Calculated properties

Na$_{4}$CuPdF$_{8}$ in P$\bar{1}$ | vdW-DF-C09 (remark: doubtful: the cell and its end members may not have kept one structure) | formation energy referenced to the P21/c phases of Na$_{2}$CuF$_{4}$ and Na$_{2}$PdF$_{4}$ 12.69 meV per atom